First-principles data

Co3Ni (Cmmm)
functional: r2SCAN meta-GGA
real part of the dielectric function at 633 nm: -10
imaginary part of the relative permittivity at 633 nm: 19

Ca5MgAg4 (P4/mmm)
functional: r2SCAN meta-GGA
real part of the dielectric function at 633 nm: -8.2
imaginary part of the relative permittivity at 633 nm: 7.1